Simulation summary

formula & space group & theory & formation energy from the elements [eV atom⁻¹] \\
\hline
trigonal Hg4Ti2Te3S & #164 & DFT (r2SCAN) & -0.57 \\